{"compound": "WPt5", "space_group": "Cmmm", "system": "(100) surface, 5.8 Å film", "method": "DFT-r2SCAN", "work function φ [eV]": 5.34}
{"compound": "Sc2FeAl4Si2", "space_group": "I4/mmm", "system": "neutral Ar interstitial, 36-atom cell", "method": "DFT-r2SCAN", "D(E) averaged from about 0.4 eV below to about 0.4 eV above EF [states/eV per atom]": 0.384}
{"compound": "(010)-oriented MgZnTe2 surface", "space_group": "#33", "system": "17.7-Å-thick slab", "method": "DFT-HSE06", "avg. NN distance rNN [angstrom]": 2.670, "separation of the film's two opposite outermost atomic planes [angstrom]": 16.10, "minimum distance between any two atoms [angstrom]": 2.571}
{"compound": "Ti6Pt7Al16", "space_group": "Fm-3m", "system": "Hf substituting for Ti, 1 in 6", "method": "AM05", "remark": "doubtful: it includes the strain energy of another functional's geometry", "substitution energy E_sub [eV]": -0.33}